First-principles data

With DFT-PBEsol, we obtain for AgZnGaTe3 (C2221) (temperature: 300) a κ_lat,c (300 K, BTE, PBEsol) of 3.94 W m⁻¹ K⁻¹. With r2SCAN+U, we obtain for the (210) face of spinel HgCr2O4 a surface formation energy of 1.53 J m-2. With DFT-HSE06, we obtain for Bi4In2S9 (P-3c1) a calculated Eg^dir of 1.26 eV. With time-dependent r2SCAN, we obtain for Ca2GaN (Cmcm) a main EELS peak energy (TDDFT) of 12.4 eV. With DFT (LDA), we obtain for In2Bi (P63/mmc) a B0 of 48 GPa. With strained cells' stresses (r2SCAN+rVV10), we obtain for ordered SnSe0.5S0.5 (P21/m) (temperature: 600, bands: hse06, carriers: holes, doping: 19) a longitudinal modulus CL as entered in AMSET of 59 GPa. With DFT-r2SCAN, we obtain for Sr3AsP (P21/c) an average volume per atom of 32.0 Å³/atom. With r2SCAN, for the best-conducting or the mean polarisation, we obtain for Sc2ZnN (Cmcm) (remark: above a zero of ε1 at 2.40 eV that is too damped to count) a lowest plasmon energy (best-conducting or mean polarization) of 13.25 eV. With DFT-r2SCAN, we obtain for Tb4CoAg (F-43m) a volumetric mass density of 9.14 g/cc, an E_compound − E_competing phases of -15 meV/atom and a density of states at the Fermi level of 0.95 per eV per atom. With r2SCAN+rVV10, we obtain for K2Pd2Sn (P-3m1) a magnetic moment of 0.00 μB per atom. Calculations on Ti2Zn2Al (I4/mmm) with DFT-r2SCAN yield a min. optical phonon freq. of 131 cm-1, a highest zone-centre vibrational wavenumber excluding the longitudinal-optical (LO) shift of 317 cm-1 and an RMS phonon frequency of 183 cm-1. With DFT-r2SCAN, we obtain for Rh3Te2 (Cmcm) a B0 of 162 GPa. Calculations on chalcopyrite BeSnAs2 (I-42d) with DFT-HSE06 yield a calculated Eg^dir of 1.54 eV. Calculations on CdAlSbTe (R3m) with DFT-HSE06 yield an optical dielectric constant of 8.66, a lowest zone-center optical phonon frequency of 41 cm-1 and a maximum zone-center phonon frequency with LO-TO splitting of 322 cm-1. With DFT-r2SCAN, we obtain for SrGa2As2O7 (R32) a B0 of 68 GPa. With r2SCAN, from the optical spectrum, we obtain for TiPtZn2 (F-43m) a Drude plasma energy ħω_p of 2.24 eV.